DFT-r2SCAN predicts that NaTaF6 (space group R-3, no. 148) has a D_calc of 3.90 g/cc, a decomposition energy ΔE_d (compound minus competing phases) of -68 meV atom⁻¹ and a cohesive energy per atom of 5.26 eV/atom.
Experimentally, BiAlO3 (R3c) has a density of 8.201 g/cm³ (perovskite, from unit-cell volume). r²SCAN+rVV10 predicts that rhombohedral BiAlO3 has a D_calc of 8.58 g/cc, a decomposition energy ΔE_d (compound minus competing phases) of 30 meV atom⁻¹ and a cohesive energy per atom of 5.31 eV/atom.